Sc<sub>4</sub>Sb<sub>2</sub>PS [P2/m, monoclinic] by DFT-r2SCAN -> shear modulus of elasticity 53.1 GPa, E 132 GPa, transverse contraction ratio 0.24, calculated density 4.67 g cm⁻³, bulk modulus (K) 84.1 GPa, elastic anisotropy (universal index) 0.51